Formula; Case; Theory; Remark; Result
TiN(111), with a full layer of O in the places of the next N, and H on one O in three; reaction O-H* + WF6 → O-WF5* + HF, 0.93 nm² cell, gas at 10 Pa; transition-state theory on rev-vdW-DF2//r2SCAN+rVV10; this method missed its lab check on sticking probabilities; "log10 of the reverse rate constant in s⁻¹ (250 °C) 8.0; log10 of the reaction probability per collision (250 °C) -4.7"
amorphous SiO₂ film surface with an areal OH density of 4.1/nm²; reaction O-H* + SiCl4 → O-SiCl3* + HCl, cell footprint 1.45 nm², gas pressure set to 10 Pa; transition-state theory on optB88-vdW//r2SCAN+rVV10; "r2SCAN+rVV10 missed its lab check on sticking probabilities; one patch of a glass that a learned potential made; the slab has a lower form"; "log10 of the reverse rate constant in s⁻¹ (250 °C) -0.7; log10 of the reaction probability per collision (250 °C) -9.7"
amorphous HfO₂ film surface with an areal OH density of 6.7/nm²; "reaction HfCl4 → HfCl3* + Cl* at a full inhibitor layer of trimethoxy(propyl)silane (bound by Si(nPr)(OMe)3 + H* → SiC5H13O2* + CH4O; 2.5 per nm²), cell footprint 1.19 nm², gas pressure set to 10 Pa"; transition-state theory on ωB97M-V//r2SCAN+rVV10; "not checked against measurements; from a constrained structure, not a true saddle; in the adsorbed product the ligand only bridges to the surface; one patch of a glass that a learned potential made; the top may be a constrained point on the way into the layer; with estimated vibrations"; log10 of the reverse rate constant in s⁻¹ (250 °C) 4.2
Cu₂O(100) with 5.6 bridging OH per 100 Å² (model for the native oxide on copper); "reaction [C2H3O2]* + Hf(NMe2)4 → NMe2* + [C2H3O2]Hf(NMe2)3* (Hf(NMe2)4 = tetrakis(dimethylamido)hafnium) at a full inhibitor layer of acetic acid (bound by AcOH + OH* → C2H3O2* + H2O; 5.6 per nm²), cell footprint 1.43 nm², gas pressure set to 10 Pa"; transition-state theory on r2SCAN+rVV10; "not checked against measurements; an unconfirmed saddle; in the adsorbed product the ligand only bridges to the surface; with estimated vibrations"; log10 of the reverse rate constant in s⁻¹ (250 °C) 4.1